First-principles data

the first transition state in the aqueous cleavage of the Ge-O bond of Ge(GeH3)2(OH)-OGeH3 (a cluster model of germanium's native oxide) by acid hydrolysis with H3O⁺, 3 further explicit waters, etchant at 1 mol/L, associative path; at this point: Ge-O forms | B3LYP-D4/C-PCM | Ge-O distance (bond to the leaving group) 1.910 Å | magnitude of the imaginary frequency 103 cm-1 | Ge-O distance (forming bond) 3.081 Å | angle between the forming bond and the bond to the leaving group 158 degrees